compound  space group  case  functional  remark  result
zinc-blende gallium(III) antimonide  F-43m, #216  Cu atom occupying a Ga lattice site, lowest-energy configuration for each charge state  DFT (r2SCAN)  not checked against measurements  (-/2-) charge transition level above the VBM 0.14 eV; pressure coefficient of ε(-1/-2) − EV 5 meV/GPa; pressure coefficient of the (-1/-2) transition level relative to the conduction band, as depth below the CBM 136 meV/GPa
gas-phase dissociative ionization e⁻ + Mn(EtCp)(OH) → Mn(EtCp) + OH⁺ + 2 e⁻  -  -  ωB97M-V//ωB97X-D3(BJ)  not checked against measurements  thermodynamic threshold (T = 0 K) 17.26 eV
wurtzite zinc(II) oxide  P63mc, #186  vacancy on the O sublattice neighboring a N atom occupying an O lattice site, charge +1, Cs symmetry, atom: the defect's N, with 4 Zn as neighbours  DFT (r2SCAN)  -  ωE (stiffest axis, all other atoms clamped) 666 cm⁻¹; middle principal Einstein frequency of the atom with the rest of the lattice held fixed 565 cm⁻¹; lowest principal Einstein frequency of the atom with the rest of the lattice held fixed 539 cm⁻¹
rhombohedral LaAlO3  R-3c  F on O's site next to interstitial H, charge 0, atom: Al with 1 H at 1.80 Å, 5 O at 1.85 to 1.97 Å and 1 F at 2.41 Å, 1.8 Å from the defect  r2SCAN ΔSCF  such values missed their lab check, which had only other elements  Al 2p BE shift vs. pristine crystal 0.02 eV; initial-state contribution to the Al 2p core-level shift relative to the perfect crystal 0.15 eV; screening contribution to the Al 2p binding-energy shift with respect to the pristine crystal -0.13 eV
amorphous oxide of Ga and Zn in the atomic ratio 1:5  -  O atom (bonded to 4 Zn; 3.99 Å from the defect) at an O vacancy holding one H (charge -1; as H on metal; the missing O was bonded to 5 Zn; nearest metals Zn at 2.0 Å, Zn at 2.0 Å, Zn at 2.2 Å, Zn at 2.4 Å and Zn at 2.5 Å)  LAK on r2SCAN geometries  such values missed their lab check; a learned potential made the glass; it may ionize in a larger cell; metals trap two of the electrons, and in HSE06 such forms are almost never as stable as charge +1  C_Q (e²qQ/h) of ¹⁷O 2.10 MHz
amorphous HfO2 with one added Ag atom  -  in charge state 0, mean value across supercells  HSE06 on r2SCAN geometries  not checked against measurements; a learned potential made the glass; a lower path may be missing; charge or spin leaves the guest in some cells; may be too low, as a lower state was found  Em (10 Å, from lowest-energy site) 2.87 eV
α-quartz SiO2(0001) with 9.7 geminal silanol groups per nm²  -  reaction O-H* + Si2Cl6 → O-Si(SiCl3)Cl2* + HCl (first ligand exchange; SiCl3 = trichlorosilyl), periodic surface cell, 1.44 nm²  r2SCAN+rVV10  the saddle covers only part of the step  transition-state interatomic distance of the H–Cl bond made in the reaction 2.35 Å; transition-state interatomic distance of the Si–O bond made in the reaction 1.74 Å; transition-state interatomic distance of the H–O bond made in the reaction 1.06 Å; R(O-H) in the transition-state geometry, shorter of the two bonds broken 0.99 Å; R(O-H) in the transition-state geometry, longer of the two bonds broken 1.44 Å; transition-state interatomic distance of the Si–Cl bond broken in the reaction 2.24 Å
amorphous 1:2:1 indium-gallium-zinc oxide  -  O atom (bonded to 1 In, 1 Ga and 1 Zn at 1.81 to 2.12 Å), quenched, defect-free, sample ID 5  DFT (r2SCAN)  such values missed their lab check; a learned potential made the glass  C_Q (e²qQ/h) of ¹⁷O 3.97 MHz; electric-field-gradient (EFG) asymmetry η 0.61
InAl3As4  P-43m, #215  P in an interstitial position, ordered alloy  hybrid DFT (HSE06)  a lower state may be missing; this method missed its lab check  (+/-) charge transition level above the VBM 1.24 eV; (+/-) charge transition level below the CBM 0.91 eV
CNH on Al-terminated D0₂₃-ZrAl3(110)  -  -  rev-vdW-DF2  this method missed its lab check  ΔEf (vs. CH4(g), NH3(g), H2(g)) 1.96 eV
gaseous FeMe  -  name: methyliron  binary-encounter-Bethe (BEB) theory on G0W0 levels//ωB97X-D3(BJ)  not checked against measurements  electron-impact ionization rate constant (Maxwellian EEDF, Te = 2 eV) 6.7e-16 m³/s; electron-impact ionization rate constant (Maxwellian EEDF, Te = 3 eV) 3.5e-15 m³/s; electron-impact ionization rate constant (Maxwellian EEDF, Te = 5 eV) 1.6e-14 m³/s; electron-impact ionization rate constant (Maxwellian EEDF, Te = 10 eV) 6.6e-14 m³/s
alpha-Al2O3  R-3c  Hf on Al's site next to N on O's site, charge +1, spin 1/2, about C1 symmetry, nucleus: O with 4 Al at 1.85 to 2.02 Å, 2.62 Å from the atom with the most spin  PBEsol on HSE06 geometries  -  isotropic part of the ¹⁷O hyperfine tensor -10.8 MHz; electron–nuclear dipolar coupling constant T for ¹⁷O (A∥ = A_iso + 2T) -9.76 MHz; ¹⁷O quadrupolar coupling constant CQ 2.15 MHz; N↑ − N↓ in the atom's Voronoi cell 0.059 electrons
titanium  P63/mmc, #194  (1 1 -2 11) face, vicinal to (0001), no surface reconstruction  RPBE on rescaled PBEsol geometries  not checked against measurements  work function 3.63 eV
amorphous 3:2:1 indium-gallium-zinc oxide  -  Ga atom (neighbours O at 1.83, 1.89, 1.95 and 2.08 Å; H at 1.79 Å; nearest metal In at 3.06 Å; 1.79 Å from the defect) at an O vacancy holding one H (charge +1; as H on metal; the missing O was bonded to 1 In, 1 Ga and 1 Zn; nearest metals Ga at 1.8 Å, In at 2.1 Å, Zn at 2.3 Å, Ga at 3.1 Å and In at 3.7 Å)  LAK ΔSCF on r2SCAN geometries  not checked against measurements; a learned potential made the glass; without the cell's charged background, about 0.2 eV higher per unit of positive charge  ΔEB(Ga 2p) with respect to the pristine-film Ga average 0.46 eV
reaction H2* → 2 H* on Si-precovered (8.9 nm⁻²), Si-terminated Mo3Si(110)  -  cell cross-section 1.35 nm^2  rev-vdW-DF2  DFT didn't follow the whole path  dTS(H–H) of the breaking bond 0.77 Å; magnitude of the imaginary vibrational wavenumber at the saddle point, slab kept rigid 459 cm⁻¹; net adsorbate charge at the transition state from Bader analysis -0.03 e; ZPE difference between transition state and initial state 0.02 eV
crystalline InGaZnO4 (R3m) containing 7.7×10²⁰ cm⁻³ of substitutional Tl on 6.25% of the Zn positions  -  crystalline, separate Ga and Zn layers, periodic dopants (q = 0), undoped r2SCAN cell, w/o SOC  LAK on r2SCAN geometries  not checked against measurements  shift with doping of the lowest-lying state of the split conduction band minimum (CBM) -0.189 eV; spectral weight of the lowest CBM-derived level 92 %; ΔE of the second-lowest split CBM level (doped minus undoped) 1.355 eV; spectral weight of the second-lowest sublevel of the split CBM 8 %
Si(110), with one H on each top Si atom  -  etch step (*Si)(*SiH)2SiF + HF(g) + H2O(g) → (*Si)(*SiH)SiF2 + *SiH2 + H2O(g) (HF breaking the Si-Si chain bond, with H2O as the proton's relay), 1.25 nm² cell  transition-state theory on rev-vdW-DF2//r2SCAN+rVV10  r2SCAN+rVV10 missed its lab check on barriers; a lower path may exist  log10 of the rate constant in s⁻¹ for passage from the adsorbed state through the TS at 25 °C -16.2; log10 of the rate constant in s⁻¹ for passage from the adsorbed state through the TS at 250 °C -4.5; log10 of the rate constant in s⁻¹ for passage from the adsorbed state through the TS at 600 °C 1.7
a 2-atom Sn cluster on a free monolayer of MoS2, with one top S in 16 missing  -  lowest form found, unreacted with the surface  HSE06+D3(BJ)//r2SCAN+rVV10  the same calculation in r2SCAN+rVV10 missed its lab check; the flat form isn't level  average binding energy per atom of the supported cluster, free-atom reference (positive = bound) 3.58 eV
monolayer MoS2 capped with amorphous HfO2  -  O atom (bonded to 3 Hf at 2.12 to 2.29 Å; 0.0 Å from the defect's centre; 2.0 Å into the amorphous HfO2 from the interface) at an O dangling bond (backed by three Hf) (charge 0; spin moment 1 μB; 2.0 Å into the amorphous HfO2 from the interface) in a stack  HSE06 ΔSCF on HSE06+D3(BJ) geometries  atoms' shifts narrowly missed their lab check; one small model of the interface; the mean of any spin-split line; the carrier is trapped on other atoms nearby  O 1s binding energy shift relative to the average inside the defect-free amorphous HfO2 -0.42 eV
orthorhombic SBT  Cmc21, #36  Ir atom occupying a Bi lattice site  r2SCAN with HSE06 band edges  -  ZPL for capture of a valence-band hole (initial charge state 0) 1.99 eV; reorganisation energy λ for hole capture by a centre of charge 0 0.72 eV; average phonon energy ⟨ħω⟩ for hole trapping at a defect of charge 0 64 meV; HR factor S, lower limit (h⁺ capture, charge state 0) 11.3; classical barrier height Eb for nonradiative h⁺ capture at q = 0 0.56 eV; emission FWHM at room temperature for hole capture in charge state 0 0.55 eV
bilayer of WSiGeN4 (N-Si-N-W-N-Ge-N from the bottom) on WSiGeN4 (N-Ge-N-W-N-Si-N from the bottom) midway between AbBcBbA BcCaCcB and AbBcBbA CaAbAaC stacking  -  stacking sequence read from the bottom up, capital letters denote anions  r2SCAN+rVV10  not checked against measurements  energy relative to AbBcBbA BcCaCcB stacking 14.50 meV per unit cell; interlayer gap Δz between the interfacial atomic planes 3.087 Å
beta-gallia  C2/m, #12  Pd atom occupying a Ga lattice site, charge 0, spin 1/2, on the Ga site with 6 O at a mean 2.00 Å, about C1 symmetry, nucleus: Pd with 6 O at 2.00 to 2.23 Å, part of the defect and with the most spin  r2SCAN on HSE06 geometries  -  N↑ − N↓ in the atom's Voronoi cell 0.621 electrons
amorphous oxide of In and Zn in the atomic ratio 1:3  -  O atom (bonded to 2 In and 2 Zn at 1.98 to 2.37 Å), quenched, defect-free, sample ID 6  HSE06 on r2SCAN geometries  such values missed their lab check; a learned potential made the glass  C_Q (e²qQ/h) of ¹⁷O -2.57 MHz
initially bare diamond(100), with symmetric dimers (2×1), after adsorbing 15.8 HF per nm²  -  1.01 nm^2 surface supercell  r2SCAN+rVV10  r2SCAN+rVV10's magnetism here may be an artefact  mean Bader charge of added H bonded to 1 F 0.76 e; d(H-F), mean for added H bonded to 1 F 0.958 Å
amorphous 2:3:1 indium-gallium-zinc oxide  -  Ga atom (bonded to 5 O at 1.86 to 2.33 Å), quenched, defect-free, sample ID 4  DFT (r2SCAN)  such values missed their lab check; a learned potential made the glass  ⁷¹Ga quadrupolar coupling constant C_Q -9.4 MHz; electric-field-gradient (EFG) asymmetry η 0.82
amorphous oxide of In and Zn in the atomic ratio 1:2  -  O atom (neighbours Zn at 1.97 Å (which has 4 O), In at 2.07 Å (5 O), Zn at 2.10 Å (5 O), Zn at 2.41 Å (4 O); 2.37 Å from the defect) at an O vacancy (charge +2; the missing O was bonded to 2 In and 2 Zn; nearest metals Zn at 2.3 Å, Zn at 2.3 Å, In at 2.7 Å, In at 3.0 Å and Zn at 3.0 Å), 1 eV broadening applied, energy calibrant: measured ZnO peak  LAK with a full core hole on r2SCAN geometries  not checked against measurements; a learned potential made the glass  O K-edge XAS peak cross-section (1st of 4 peaks) 1.11 Mb; O K-edge XAS peak cross-section (peak 2 of 4) 0.56 Mb; σ_abs at the 3rd of 4 O K-edge peaks 0.57 Mb; σ_peak (O K-edge, peak 4 of 4) 0.37 Mb
reaction Ti(CH3)* → Ti* + CH3* on Si/Ti-terminated C54-TiSi2(131) (axes a < b < c)  -  -  rev-vdW-DF2  -  length of the breaking Ti-C bond in the transition state 2.41 Å; magnitude of the imaginary vibrational wavenumber at the saddle point, slab kept rigid 166 cm⁻¹; net adsorbate charge at the transition state from Bader analysis 0.45 e; ZPE difference between transition state and initial state 0.00 eV
near-interface V_Ga-2H complex at Al2O3 on GaN(0001)  -  depth 0.8 Å in the GaN, Ga-polar (0001) face against Al2O3, interface 1  DFT (r2SCAN)  one site in one model; the defect moves or rebonds away from this site; includes a wider rearrangement of the stack; not checked against measurements  binding energy (positive if bound) relative to 2 separate atoms of interstitial H 5.1 Å into the GaN (Fermi level at the VBM of GaN) 2.20 eV
Al4Sb3As  P-43m, #215  H atom occupying an As lattice site, ordered alloy  r2SCAN+rVV10  -  nearest-neighbour H–Al distance, charge state -2 1.63 Å; off-centre displacement of the H atom at charge -2 1.21 Å
H/diamond(110)  -  neutral S atom on C's site, periodic surface cell, 1.07 nm²  r2SCAN+rVV10  a carrier lies partly on the slab's underside; its electronic state is in doubt; the reference's carrier lies at the surface, so it depends on that one's depth  net atomic charge of S from Bader analysis, third layer 0.52 e; sulfur Bader charge, fourth atomic layer 0.55 e; S Bader charge (5th atomic layer) 0.54 e
gas-phase reaction between MoO2Br2 and GeH3 yielding MoO2Br and GeH3Br by abstraction  -  -  collision-limit rate theory on PW6B95-D3(BJ)//ωB97X-D3(BJ)  not checked against measurements; no saddle was found, and the real rate may be far lower  log10 k∞ at 100 °C (upper limit, k∞ in cm³ molecule⁻¹ s⁻¹) -9.6; log10 k∞ at 200 °C (upper limit, k∞ in cm³ molecule⁻¹ s⁻¹) -9.5; log10 k∞ at 300 °C (upper limit, k∞ in cm³ molecule⁻¹ s⁻¹) -9.5; log10 k∞ at 400 °C (upper limit, k∞ in cm³ molecule⁻¹ s⁻¹) -9.5
antipolar orthorhombic (Pbca) HfO2 with Nd on 6.25% of the cation sites and compensating vacancies on 1.56% of the O sites  -  clamped to the polar phase's (001) plane at -2% biaxial strain, in its own lowest orientation, one quasi-random Hf30Nd2O63 cell  HSE06 on r2SCAN+rVV10 geometries  not checked against measurements  energy relative to the polar orthorhombic Pca2_1 film -47.2 meV per formula unit